First-principles data

Compound  System  Theory  Remark  Share of the named motion in the band [%]
OH-terminated amorphous SiO₂ (4.1 OH nm⁻²)  band of the Si-Cl stretch of Cl bonded to Si (mixed with the skeletal bend at Si bonded to two C, Cl and O; one mode per cell) at the reacting site after the step O-H* + SiMe3Cl → O-SiMe2Cl* + CH4, 1.5 nm² supercell  r2SCAN+rVV10  one small patch, and a learned potential made the glass; the product may have lower forms; less sure, as it couples to atoms that were held  65